DFT results

Q: What does GGA-PBEsol give for Hf<sub>2</sub>TaRh<sub>3</sub>Zn<sub>6</sub> (#35)?
A: The volume is 15.1 Å³/atom.

Q: What does PET-MAD-S 1.6 (machine-learned potential) give for BeZnSiGeAs<sub>4</sub> (#82)?
A: The elastic Debye temperature is 382.7 K.

Q: What does HSE give for a Co<sub>Ni</sub> center (site 1 of 4) in MgSc<sub>3</sub>Ni<sub>8</sub> (#8) (1 in 24) (remark: doubtful)?
A: The net spin moment of the cell is 5.617 μB.

Task: estimate the HSE result for a (0 0 1) slab of MgRh<sub>4</sub>Ge<sub>6</sub> (#121) (9.0 Å film).
Answer: density of states within about 0.2 eV of the Fermi level 0.337 states/eV per atom